DFT results

The Au_Ga defect in IGZO in P2/m (Ga and Zn arranged in rows, -1 charge state, total spin 1/2, symmetry close to Cs) was studied in HSE06 hybrid DFT, where its integrated spin density summed over all Au sites equals 0.54 electrons, its integrated spin density summed over all Ga sites equals 0.00 electrons, its integrated spin density summed over all In sites equals 0.00 electrons, its integrated spin density summed over all O sites equals 0.46 electrons and its integrated spin density summed over all Zn sites equals 0.00 electrons.
Within HSE06 hybrid DFT, the Au_Si–Li_i center in c-silicon (spin-1/2 center with charge -1 and roughly C1 symmetry) is found to have an integrated spin density summed over all Au sites of 0.19 electrons, an integrated spin density summed over all Li sites of 0.02 electrons and an integrated spin density summed over all Si sites of 0.80 electrons.